DFT results

Compound, Space group, System, Theory, Remark, Result
C8H10N2, "P21/c, No. 14", -, r2SCAN, -, reciprocal of the direction-averaged inverse hole effective mass 1.645 m_0
InSbSe3, "P3m1, No. 156", -, LDA, doubtful: the gap is so narrow that the bands may be inverted, reciprocal of the direction-averaged inverse hole effective mass 0.337 m_0
hafnium tetrachloride (HfCl4), "P2/c, No. 13", -, rVV10, doubtful, reciprocal of the direction-averaged inverse hole effective mass 1.528 m_0
C6H9N3O2, "P21, No. 4", -, r2SCAN+D3(BJ), -, reciprocal of the direction-averaged inverse hole effective mass 3.073 m_0
BaSr2CaS4, "Cmmm, No. 65", -2% equibiaxial strain in (001), TPSS, -, reciprocal of the direction-averaged inverse hole effective mass 0.548 m_0
C12H8AgN5O3, C2, at 4 GPa, HISS, doubtful, reciprocal of the direction-averaged inverse hole effective mass 4.205 m_0
CdAl4Sb4S, "R3m, No. 160", -, r2SCAN, -, reciprocal of the direction-averaged inverse hole effective mass 0.230 m_0
C4H5N3O2, "P1, No. 1", -2% uniaxial strain parallel to [010], r2SCAN+D3(BJ), doubtful: it relaxed to a cell whose proportions differ from the given one's by over 8%, reciprocal of the direction-averaged inverse hole effective mass 1.796 m_0; strain-induced change in total energy 0.461 meV per atom; longitudinal stress in uniaxial tension (+) or compression (−) -0.867 GPa
PdSiSe3, "C2/m, No. 12", +2% uniaxial strain parallel to [100], GLLB-SC, -, reciprocal of the direction-averaged inverse hole effective mass 1.191 m_0
HfTa3O6, "R-3, No. 148", -, r2SCAN, -, reciprocal of the direction-averaged inverse hole effective mass 3.039 m_0
C6H7NO3, "P21/m, No. 11", -, LDA, doubtful, reciprocal of the direction-averaged inverse hole effective mass 2.588 m_0
Ca2Ti2SnO8, C2/m, +1.5% uniaxial strain along [001], r2SCAN+D3(BJ)-ATM, -, reciprocal of the direction-averaged inverse hole effective mass 2.563 m_0; strain-induced change in total energy 1.768 meV per atom; longitudinal stress in uniaxial tension (+) or compression (−) 2.977 GPa
Cs3Rb2CuSbAs, "R3m, No. 160", -, HLE17, -, reciprocal of the direction-averaged inverse hole effective mass 1.476 m_0
Pb5Se2I6, "C2/m, No. 12", -, rev-vdW-DF2, -, reciprocal of the direction-averaged inverse hole effective mass 1.432 m_0
indium selenide chloride (InSeCl), "P3m1, No. 156", -, MS2, doubtful, reciprocal of the direction-averaged inverse hole effective mass 0.493 m_0
ScInSe2O8, "P-3m1, No. 164", -, PBEsol, doubtful: two programs disagree under PBEsol, reciprocal of the direction-averaged inverse hole effective mass 3.686 m_0
Cu2InAlO4, "P2/m, No. 10", under an applied pressure of 4.5 GPa, PBEsol+D3(BJ), -, reciprocal of the direction-averaged inverse hole effective mass 1.043 m_0
CdZn4S3Te2, "Imm2, No. 44", -, HLE17, -, reciprocal of the direction-averaged inverse hole effective mass 0.642 m_0
Mg7Se5Te2, "R3m, No. 160", "+2% [11-20] uniaxial strain, lateral dimensions fixed", r2SCAN, -, reciprocal of the direction-averaged inverse hole effective mass 0.569 m_0; strain-induced change in total energy 2.466 meV per atom; longitudinal stress in uniaxial tension (+) or compression (−) 1.409 GPa
AgAl2AsSe2, I-4m2, -, r2SCAN, -, reciprocal of the direction-averaged inverse hole effective mass 0.401 m_0; G_VRH 23.63 GPa; E_Hill 63.14 GPa; elastic modulus C11 111.4 GPa; elastic modulus C12 28.94 GPa
Y3ScO6, "R3, No. 146", -1.6% uniaxial strain parallel to [0001], r2SCAN+D3(BJ)-ATM, doubtful, reciprocal of the direction-averaged inverse hole effective mass 2.466 m_0
scheelite strontium tungstate, "I41/a, No. 88", +1.5% uniaxial strain parallel to [110], mBJ, -, reciprocal of the direction-averaged inverse hole effective mass 3.158 m_0
silicon diselenide (SiSe2), "P21/c, No. 14", using the SiS2 cell parameters, PBEsol, doubtful, reciprocal of the direction-averaged inverse hole effective mass 0.745 m_0
CsRbNaYCl6, "F-43m, No. 216", -2.4% equibiaxial strain in (001), r2SCAN, doubtful, reciprocal of the direction-averaged inverse hole effective mass 1.651 m_0
Sc6O6SeS2, P-31m, -, r2SCAN-L, -, reciprocal of the direction-averaged inverse hole effective mass 0.684 m_0
Rb2CaMgSb2, "P-4m2, No. 115", "+1% [001] uniaxial strain, lateral dimensions fixed", PBEsol+D3, doubtful, reciprocal of the direction-averaged inverse hole effective mass 0.820 m_0
C14H8Se2, "P21/c, No. 14", +1% equibiaxial strain in (100), TASK, doubtful, reciprocal of the direction-averaged inverse hole effective mass 3.241 m_0
CsCrTe2, "R3m, No. 160", +1% equibiaxial strain in (0001), r2SCAN, -, "reciprocal of the direction-averaged inverse hole effective mass 0.712 m_0; largest local spin magnetic moment μ_spin 3.431 μB; strain-induced change in total energy 1.333 meV per atom; average in-plane normal stress (+ tensile, − compressive) 0.667 GPa"
monoclinic benzene (C6H6), P21/c, at 3 GPa, non-SCC DFTB+LJ (tight binding), doubtful, reciprocal of the direction-averaged inverse hole effective mass 7.044 m_0
Cu2HgSiSeS2Te, Cm, +3% uniaxial strain along [001], r2SCAN, doubtful, reciprocal of the direction-averaged inverse hole effective mass 0.742 m_0
In2Al3PAs4, Imm2, -, vdW-DF-cx, -, reciprocal of the direction-averaged inverse hole effective mass 0.184 m_0
Cd5ZnS3Se3, "P3m1, No. 156", "(10-10)-plane biaxial strain: -2.25%, cell clamped out of plane", r2SCAN, -, "reciprocal of the direction-averaged inverse hole effective mass 0.349 m_0; strain-induced change in total energy 12.26 meV per atom; average in-plane normal stress (+ tensile, − compressive) -3.197 GPa"